[DLPNO-CCSD(T)/CBS//B3LYP-D4 plus ωB97M-V/SMD solvation] aqueous reaction HOOCCOOH + Ga(OH)2(NHGa(OH)2(H2O))(H2O) → Ga(OH)2(OC(O)(C(O)(OH)))(H2O) + Ga(OH)2(NH2)(H2O), purely implicit solvation in pure water, undissociated molecules at 1 M (remark: checked against only a few measurements): ΔrG(25 °C) = -36.7 kJ mol⁻¹
[DLPNO-CCSD(T)/CBS//B3LYP-D4 plus ωB97M-V/SMD solvation] H2O2 + SiF(OH)(SiH3)2 reaction yielding H2O + SiF(OH)(SiH3)(OSiH3) in water, purely implicit solvation in pure water, undissociated molecules at 1 M (remark: checked against only a few measurements): ΔrG(25 °C) = -557.9 kJ mol⁻¹
[ωB97M-V/C-PCM//B3LYP-D4] aqueous reaction H3PO4 + H8O12Si4 (SMILES O[Si]1(O)O[Si](O)(O)O[Si](O)(O)O[Si](O)(O)O1) → Si(OH)2(OP(O)(OH)2)(OSi(OH)2(OSi(OH)2(OSi(OH)3))), purely implicit solvation in pure water, undissociated molecules at 1 M (remark: checked against only a few measurements): ΔrG(25 °C) = -2.1 kJ mol⁻¹
[r2SCAN-D4/SMD//B3LYP-D4] reaction in water with reactants Si(OH)2(CH3)(OSiH3) and H3PO4 and products Si(OH)2(CH3)(OP(O)(OH)2) and SiH3(OH), purely implicit solvation in pure water, undissociated molecules at 1 M (remark: checked against only a few measurements): ΔrG(25 °C) = 5.5 kJ mol⁻¹
[ωB97M-V/SMD//B3LYP-D4] the aqueous reaction H2O + Si(OH)3(NHSiF3) → SiF3(NH2) + Si(OH)4, undissociated molecules at 1 mol/L in pure water, no explicit solvent (remark: checked against only a few measurements): ΔrG(25 °C) = -44.6 kJ mol⁻¹, electronic reaction energy = -26.2 kJ mol⁻¹
[r2SCAN-D4/SMD//B3LYP-D4] HF + SiCl2(OH)2 reaction yielding HCl + SiFCl(OH)2 in water, purely implicit solvation in pure water, undissociated molecules at 1 M (remark: checked against only a few measurements; the continuum hydrates HF too weakly): ΔrG(25 °C) = -46.5 kJ mol⁻¹
[ωB97M-V/SMD//B3LYP-D4] aqueous transformation of the reactants NH3 and In(OH)2(OIn(OH)2(H2O))(H2O) into the products In(OH)2(NH2)(H2O) and In(OH)3(H2O), purely implicit solvation in pure water, undissociated molecules at 1 M (remark: checked against only a few measurements): ΔrG(25 °C) = -3.6 kJ mol⁻¹, electronic reaction energy = 23.2 kJ mol⁻¹
[r2SCAN-D4/SMD//B3LYP-D4] CH3C(O)OOH + Si(OH)3(GeH3) reaction yielding CH3COOH + Si(OH)3(OGeH3) in water, purely implicit solvation in pure water, undissociated molecules at 1 M (remark: checked against only a few measurements): ΔrG(25 °C) = -454.2 kJ mol⁻¹